First-principles data

TiMn2O6 [P-31m], (10-10) surface, 16.5 Å film by PBEsol+U (remark: not the ground state) → largest local spin magnetic moment μ_spin 2.956 μ_B
MgSiO3 perovskite, W(Mg) defect, substitution level 1/8 by r2SCAN (remark: doubtful: two programs disagree under PBEsol) → largest local spin magnetic moment μ_spin 1.082 μ_B
fergusonite CeNbO4, Cr(Nb) defect, substitution level 1/4 by PBEsol (remark: doubtful) → largest local spin magnetic moment μ_spin 2.123 μ_B
GeSb4S7 [P21/m], P substituting for S (site 6 of 7), 1 in 28 by r2SCAN → largest local spin magnetic moment μ_spin 0.178 μ_B